DFT results

revPBE run on half-Heusler LiCdP finished: mean atomic volume = 19.7 Å³/atom
PBEsol run on CsIO3 (caesium iodate) in R3m finished: formation enthalpy = -1.01 eV/atom [expt.: CsIO3 (phase not stated): formation enthalpy -526.3 kJ/mol (298 K)]